Computed values

Within hybrid DFT (HSE06), a regular Si–O bond in the interfacial region of HfO2 on Si(001) (0.1 Å into the Si from interface 2, the lower (001) face of Si against HfO2, total charge 0, reaction: Si-O + H2 → Si-H + H-O) (remark: one path at one site in one model; the products have a lower arrangement; not checked against measurements) is found to have an energy change from the isolated neutral site and gaseous H2 to the final state of 1.87 eV. O vacancy in the vicinity of the a-Al2O3/a-ZrO2 interface (1.8 Å into the amorphous ZrO2 from interface 1, total charge 0, reaction: the O vacancy + H2 → 2 H on its cations) was studied in RPBE (remark: one path at one site in one model; not checked against measurements), where its energy change from the isolated neutral site and gaseous H2 to the final state equals -0.28 eV.